DFT results

According to PET-OMat-S (machine-learned potential), Au₂As₂P [C2/m] has a volume of 22 Å³ per atom.